Calculated properties

Hf2AlN MAX phase, (10-10) facet / RPBE / adsorption energy of O by RPBE: -2.53 eV
SrLaPt6P2 in #115, (100) facet / RPBE / adsorption energy of O by RPBE: 0.16 eV / adsorption energy of CO by RPBE: -1.13 eV / adsorption energy of O less that of CO by RPBE: 1.29 eV
MgAu14Ga in #123, (101) facet / RPBE / adsorption energy of O by RPBE: 1.33 eV
CaTi4SiN3 in #63, (010) facet / RPBE / adsorption energy of O by RPBE: -1.30 eV
Pd7SnSi2 in #139, (001) facet / RPBE / adsorption energy of O by RPBE: 1.27 eV / adsorption energy of CO by RPBE: -0.95 eV / adsorption energy of O less that of CO by RPBE: 2.22 eV
Pt4CuAl in #11, (001) facet / RPBE / adsorption energy of O by RPBE: 1.97 eV
YPd4AgHg in #65, (010) facet / RPBE / adsorption energy of O by RPBE: 2.37 eV
Pd6Hg2Sb in #65, (010) facet / RPBE / adsorption energy of O by RPBE: 2.59 eV / adsorption energy of OOH by RPBE: 4.36 eV / adsorption energy of O less that of OOH by RPBE: -1.77 eV
Mn2FeRh4Pb in #59, (001) facet / RPBE / adsorption energy of O by RPBE: 0.49 eV
Mo3Ir in Pm-3n, slab: large / RPBE / adsorption energy of O by RPBE: -1.53 eV
LaPd3Se4 in #223, slab: large / RPBE (remark: +0.83 eV on another face) / adsorption energy of O by RPBE: 1.08 eV
PdPt4Ag5F2 in P-3m1, (0001) surface / RPBE / adsorption energy of O by RPBE: 3.42 eV / adsorption energy of OOH by RPBE: 4.61 eV / adsorption energy of O less that of OOH by RPBE: -1.19 eV
Co2MnSn in Fm-3m, (110) surface, slab: large / RPBE / adsorption energy of O by RPBE: -0.44 eV
L21 Pd2MnIn, (110) facet / RPBE / adsorption energy of O by RPBE: 0.50 eV / adsorption energy of CO by RPBE: -0.69 eV / adsorption energy of O less that of CO by RPBE: 1.19 eV
Co5Ge in #67, (001) facet, slab: large / RPBE / adsorption energy of O by RPBE: 0.79 eV
Cu12Al in Im-3, (310) surface / RPBE (remark: relaxed again to a volume 8% larger than its try's) / adsorption energy of O by RPBE: -0.06 eV / adsorption energy of CO by RPBE: -0.55 eV / adsorption energy of O less that of CO by RPBE: 0.49 eV
TaAgAl in #10, (001) facet, slab: large / RPBE / adsorption energy of O by RPBE: 2.23 eV
Cu2Ga in #160, (11-20) facet / RPBE (remark: relaxed again to a volume 9% larger than its try's) / adsorption energy of O by RPBE: 0.23 eV / adsorption energy of CO by RPBE: -0.86 eV / adsorption energy of O less that of CO by RPBE: 1.09 eV
LiPd3O4 in #47, (001) facet / RPBE / adsorption energy of O by RPBE: 3.51 eV / adsorption energy of Cl by RPBE: 0.32 eV / adsorption energy of O less that of Cl by RPBE: 3.19 eV
Na2PtCuSn2 in #14, (011) facet / RPBE / adsorption energy of O by RPBE: 0.38 eV / adsorption energy of CO by RPBE: -1.25 eV / adsorption energy of O less that of CO by RPBE: 1.63 eV
Sc2Hf8Sn2N9 in R-3m, (0001) surface / RPBE / adsorption energy of O by RPBE: 1.50 eV
Mn2FeRh4Sb in #139, (101) facet / RPBE / adsorption energy of O by RPBE: -0.29 eV
Pd3Cd in #194, (0001) facet / RPBE / adsorption energy of O by RPBE: 1.58 eV / adsorption energy of OH by RPBE: 0.72 eV / adsorption energy of O less that of OH by RPBE: 0.86 eV
W3ZnC2N2 in #194, (0001) facet, slab: large / RPBE / adsorption energy of O by RPBE: 0.44 eV